Calculated properties

initially bare Ge(100), with buckled dimers (p(2×2)), after adsorbing 3.1 HBr per nm², removal of one surface atom as GeBr2(g), 1.28 nm² cell
functional: rev-vdW-DF2//r²SCAN+rVV10
remark: not checked against measurements; an upper bound
removal energy (at the easiest site found, with any ligands taken from the surface): 3.26 eV

initially unpassivated copper (110) surface with chlorine adsorbed to an areal density of 8.4 atoms/nm², removal of one surface atom as CuCl(g), 0.72 nm² cell
functional: rev-vdW-DF2//r²SCAN+rVV10
remark: not checked against measurements; an upper bound
removal energy (at the easiest site found, with any ligands taken from the surface): 2.97 eV

initially clean (10-10) surface of AlN after 4.3 N per nm² have each been replaced by 3 Br, removal of one surface atom as AlBr3(g), 0.93 nm² cell
functional: RPBE//r²SCAN+rVV10
remark: not checked against measurements; a rebuilt layer, which a real surface needn't reach; an upper bound
removal energy (at the easiest site found, with any ligands taken from the surface): -0.22 eV

O/TiN(100) with 16.8 O atoms nm⁻² adsorbed on the originally clean surface, removal of one surface atom as TiO2(g), 0.71 nm² cell
functional: r²SCAN+rVV10
remark: not checked against measurements; a rebuilt layer, which a real surface needn't reach; an upper bound; the slab may be too thin
removal energy (at the easiest site found, with any ligands taken from the surface): 6.57 eV

initially bare cubic TaN(100), after replacing 10.4 N per nm² by O, removal of one surface atom as Ta(g), 0.77 nm² cell
functional: RPBE//r²SCAN+rVV10
remark: not checked against measurements; a rebuilt layer, which a real surface needn't reach; an upper bound; the starting surface has a lower form
removal energy (at the easiest site found, with any ligands taken from the surface): 9.92 eV

hydroxylated m-HfO$_2$(001) (7.6 bridging OH/nm²) after adsorption of 1.9 HF/nm², removal of one surface atom as H2O(g), 1.05 nm² cell
functional: rev-vdW-DF2//r²SCAN+rVV10
remark: not checked against measurements; an upper bound
removal energy (at the easiest site found, with any ligands taken from the surface): 1.18 eV

HCl/SiO$_2$(0001) (α-quartz, 2.8 molecules nm⁻² adsorbed on the clean siloxane-bridged surface), removal of one surface atom as H2O(g), 1.44 nm² cell
functional: r²SCAN+rVV10
remark: not checked against measurements; a rebuilt layer, which a real surface needn't reach; an upper bound
removal energy (at the easiest site found, with any ligands taken from the surface): 1.63 eV

initially unpassivated aluminum (110) surface with oxygen adsorbed to an areal density of 13.3 atoms/nm², removal of one surface atom as Al(g), 0.90 nm² cell
functional: rev-vdW-DF2//r²SCAN+rVV10
remark: not checked against measurements; a rebuilt layer, which a real surface needn't reach; an upper bound
removal energy (at the easiest site found, with any ligands taken from the surface): 4.04 eV